Simulation summary

r2SCAN+rVV10 run on initially bare Ge(100), with buckled dimers (p(2×2)), after adsorbing 6.3 S per nm², 1.28 nm² cell (remark: a rebuilt layer, which a real surface needn't reach) finished: ⟨q_Bader⟩, added S, CN_Ge = 2 = -0.73 e, d_S-Ge (avg.), added S bound to 2 Ge = 2.270 Å
HSE06 on r2SCAN geometries run on amorphous In-Ga-Zn oxide (In:Ga:Zn = 1:3:6), H that isn't a hydroxyl's at an O vacancy holding one H (charge 0; with one electron trapped on metals) (remark: not checked against measurements; a learned potential made the glass; such forms are almost never the stable ones; some sites may ionize in a larger cell) finished: a_iso(¹H), mean of 5 sites with 1 In and 1 Zn bonded = 63 MHz, isotropic ¹H hyperfine coupling, mean over the 7 sites where it's bonded to 2 Zn = 58 MHz
LDA on r2SCAN+rVV10 geometries run on free-standing Hf0.5Zr0.5O2 slab (parent phase: tetragonal P42/nmc, orientation: (100), cation layers: 8), indexed on a 3.6 × 3.6 × 5.2 Å cell, Hf and Zr in alternate planes, with 3 HCl taken up on each face per 37 Å² cell (remark: not checked against measurements; some molecules are loosely bound and turn easily; sensitive to the arrangement of H) finished: absolute difference in E_vac between the top and bottom surfaces = 0.00 eV
r2SCAN+rVV10 run on pristine Si(001)(2×1), band of the antisymmetric deformation of CH3 bonded to Si (2 modes per cell) at the reacting site after the step SiH3CH3(g) → SiH2CH3* + H* (at the two atoms of one dimer (bare Si and bare Si)), 2.4 nm² cell (remark: not checked against measurements; the product may have lower forms) finished: infrared intensity per cell for polarization perpendicular to the surface = 3.0 km/mol
r²SCAN run on monoclinic (P21/c) Hf0.75Zr0.25O2 with Mg on 6.25% of the cation sites and compensating vacancies on 3.12% of the O sites, stress-free, one quasi-random Hf23Zr7Mg2O62 cell (remark: not checked against measurements) finished: direction-averaged optical permittivity = 4.48
PBEsol on HSE06 geometries run on gallium(III) phosphide, Te–vacancy complex (Te_{P}–V_{P}), charge +1, spin 1/2, about C1 symmetry, nucleus: Ga with 3 P at 2.37 to 2.38 Å, with the most spin (remark: this charge is never the stable one; the isotropic part lacks core polarization) finished: ⁶⁹Ga isotropic hyperfine coupling = 1393 MHz, ⁶⁹Ga anisotropic hyperfine parameter b (A∥ = a + 2b) = 60.5 MHz
r²SCAN run on substitutional indium (In_Hf) near the interface in an amorphous HfO2-on-InGaZn4O7 stack, both layers amorphous, 6.0 Å into the amorphous HfO2 from interface 2, at a site bonded to 6 O (remark: one site in one model; a metastable level in HSE06; the same calculation in HSE06 missed its lab check) finished: E(0/-1) − EV, with EV of amorphous InGaZn4O7 = 0.47 eV
transition-state theory on r2SCAN+rVV10 run on isolated Ta adatom on Pd(111) (remark: this method missed its lab check on barriers; the slab's magnetism may be an artefact; the prefactor is assumed, and may be tenfold off; only a scale, as the barrier is under 3 kT) finished: jump rate per path along the easiest diffusion direction at 25 °C = 3.5e+11 s⁻¹, jump rate per path along the easiest diffusion direction at 100 °C = 7.8e+11 s⁻¹, jump rate per path along the easiest diffusion direction at 250 °C = 2.1e+12 s⁻¹, jump rate per path along the easiest diffusion direction at 400 °C = 3.9e+12 s⁻¹
r²SCAN run on tantalum monocarbide (space group No. 225), Ca dissolved, rich limits set by the pure elements or spontaneous vacancies, ignoring other compounds (remark: this method missed its lab check; this route is in doubt) finished: equilibrium activation energy Q for diffusion via Ta vacancies in the Ta-rich limit, measured from its lowest-energy site = 8.16 eV, activation energy for Ta-vacancy-mediated diffusion at equilibrium under C-rich conditions, referenced to the most stable site = 7.53 eV
G0W0@ωB97X-D3(BJ)//ωB97X-D3(BJ) run on gaseous H2, name: hydrogen finished: vertical ionization energy from occupied level 1 (counted from the HOMO, degenerate levels as one) = 16.2 eV
r2SCAN on HSE06 geometries run on monoclinic zirconium oxide, N–Sc complex (N_{O}–Sc_{Zr}), charge +1, spin 1/2, on the O site with 3 Zr at a mean 2.09 Å, about C1 symmetry, nucleus: O with 3 Zr at 2.06 to 2.13 Å, 2.75 Å from the atom with the most spin (remark: in a test radical the isotropic part was over 25% off the all-electron value) finished: ¹⁷O isotropic hyperfine coupling constant = -9.91 MHz, ¹⁷O dipolar hyperfine coupling T (A∥ = a_iso + 2T) = -4.88 MHz
RPBE//r2SCAN+rVV10 run on (10-10) surface of LaCl3, reaction La(N2H4)* + 3 Cl* → La vacancy + LaCl3(N2H4)(g) at a top La atom (originally bonded to 8 Cl), 1.96 nm² cell (remark: not checked against measurements) finished: etch product desorption energy = 1.94 eV
r²SCAN run on non-crystalline Ga-Zn oxide of metal composition Ga:Zn = 1:2, Zn atom (bonded to 3 O; to 4 O without the defect; 1.45 Å from the defect) at an O vacancy (charge 0; the missing O was bonded to 4 Zn; nearest metals Zn at 1.4 Å, Zn at 1.4 Å, Zn at 1.7 Å, Zn at 3.1 Å and Zn at 3.4 Å) (remark: not checked against measurements; a learned potential made the glass; with the core hole its sign may differ) finished: Zn 1s binding energy shift without final-state effects, relative to the Zn average in the defect-free film = 0.56 eV, Zn 1s binding energy shift in the initial-state approximation, relative to the same atom without the defect = 0.50 eV
r2SCAN-D4/SMD//B3LYP-D4 run on breaking of the germanium–oxygen bond of Ge(OH)F2-OSiH3, a cluster mimicking the oxide formed from SiGe, by the F⁻ ion in water, 3 further explicit waters, etchant at 1 mol/L, associative path (remark: this method missed its lab check) finished: Gibbs free energy barrier at 25 °C (largest rise from the reactants or any preceding minimum) = 25.7 kJ mol⁻¹, decadic logarithm of the Eyring–Polanyi rate per bond in s⁻¹ at 25 °C with etchant at 1 mol dm⁻³ = 8.3
r²SCAN run on amorphous In-Ga oxide (In:Ga = 2:1), Ga atom (neighbours O at 1.85, 1.90 and 1.98 Å; H at 1.57 Å; nearest metal Ga at 3.10 Å; 1.57 Å from the defect) at interstitial H (charge -1; as H on metal; nearest metals Ga at 1.6 Å, In at 2.5 Å, In at 2.8 Å, In at 3.0 Å and Ga at 3.2 Å) (remark: such values missed their lab check; a learned potential made the glass; usually not the lowest form at this charge; the sign means little, as η is near 1) finished: ⁷¹Ga quadrupolar coupling constant C_Q = -21.7 MHz, electric field gradient asymmetry parameter = 0.99
r2SCAN with HSE06 band edges run on rutile germanium oxide, Pt-on-Ge substitution (Pt_{Ge}) (remark: such peaks were too low in GaN) finished: photoluminescence peak energy for radiative recombination of a conduction-band electron with the defect in charge state +1 = 2.19 eV
HSE06 run on Si-on-Ga substitution near the Si3N4/polar GaN interfaces, 1.5 Å into the GaN from interface 2, the N face, (000-1), of GaN against Si3N4, at a site bonded to 4 N (remark: one site in one model) finished: net magnetic moment (spin only) in charge state -1 = 0.00 μ_B, shortest bond distance from the Si atom, to a neighbouring N, charge state -1 = 1.717 Å, IAO atomic charge of Si for the defect in charge state -1 = 1.12 e
r2SCAN molecular dynamics run on initially clean W(110) with 14.2 Cl atoms added per nm², recoil ejection of Cl from the surface, kick along the outward normal to the Cl atom, which has 1 Cl-W bond to the surface and is outermost, 0.85 nm² cell at 0 K, one trajectory after a recoil of 4.749 eV finished: restoring force F acting on the recoiling Cl atom at 10.28 fs = 2.22 eV/Å, restoring force F acting on the recoiling Cl atom at 22.55 fs = 2.28 eV/Å, restoring force F acting on the recoiling Cl atom at 37.29 fs = 1.64 eV/Å, restoring force F acting on the recoiling Cl atom at 55.07 fs = 0.94 eV/Å, restoring force F acting on the recoiling Cl atom at 75.74 fs = 0.50 eV/Å, restoring force F acting on the recoiling Cl atom at 102.5 fs = 0.20 eV/Å
HSE06 ΔSCF on r2SCAN+rVV10 geometries run on low-cristobalite SiO2 (101) facet terminated by single silanols at 4.9/nm², C atom (in C9H23HfN2O; bonded to 3 H and N; 3.9 Å above the adsorbate-free surface's top heavy atom) of the adsorbed product of the step O-Hf(NEtMe)3* + iPrOH → O-Hf(NEtMe)2(OiPr)* + HNEtMe (earlier: Hf(NEtMe)4 binds at O-H and loses NEtMe as HNEtMe), coverage 0.61 per nm² (remark: not checked against measurements; the product may have lower forms) finished: core-level shift of C 1s, referenced to C bonded to 3 H and N in isolated Hf(NEtMe)4, mean of 4 such atoms = -0.18 eV
r2SCAN-D4/SMD//B3LYP-D4 run on NH3-assisted hydrolysis of the Si–Ge bond in the SiGe cluster model SiH2(OH)-GeH3 in aqueous solution, 3 further explicit waters, etchant at 1 mol/L, an alternative to the lowest path found, direct path with no adduct (remark: this method missed its lab check; ωB97M-V's barriers for Ge and SiGe are far above those from measured etch rates) finished: Gibbs free energy barrier at 25 °C (largest rise from the reactants or any preceding minimum) = 36.1 kJ mol⁻¹
TASK on r2SCAN geometries run on rutile GeO2 (P42/mnm) with Si/(Si+Ge) = 2.08% (7.5×10²⁰ cm⁻³), periodic array of neutral dopants, at the undoped r2SCAN lattice, no spin-orbit coupling (remark: not checked against measurements) finished: computed undoped host band gap = 3.378 eV, computed E_LUMO − E_HOMO of the doped cell over the sampled k-points = 3.381 eV
r²SCAN run on Si-substituted GaP (F-43m, 1.56% Si occupancy on the P site, 3.9×10²⁰ cm⁻³), periodic array of neutral dopants, at the undoped r2SCAN lattice (remark: not checked against measurements) finished: change in the Fermi level's distance below the VBM on including SOC (rigid bands of the undoped host holding as many holes) = 0.026 eV
ωB97M-V/SMD//B3LYP-D4 run on Hf–N hydrolysis step in wet etching of surface-oxidized hafnium nitride by pure water (HfF3-NH2 cluster), 3 further explicit waters, in pure water, hydrolysis (remark: this method missed its lab check; includes the metal's uptake of water; the metal may hold too few waters) finished: ΔGRC relative to isolated reactants (T = 25 °C) = -157.5 kJ mol⁻¹, relative Gibbs free energy of the Hf–N cleavage TS at 25 °C (separated reactants = 0) = -115.3 kJ mol⁻¹, Gibbs free energy of the product complex relative to the separated reactants at 25 °C = -161.7 kJ mol⁻¹
PBEsol on r2SCAN geometries run on pentatitanium trisilicide (space group No. 193), Hf-on-Si substitution (Hf_{Si}) (remark: not checked against measurements) finished: Hf impurity formation energy, referenced to bulk Hf and bulk Si = 4.05 eV